Computed values

crystal	symmetry	system	functional	surface energy per unit area [J/m^2]	experimental value
CaCO3	P-1	(001) surface, 12.5 Å film	PBEsol	0.37	CaCO3 (R-3c): surface energy = 0.23 J/m² (single crystal, solid-vapour)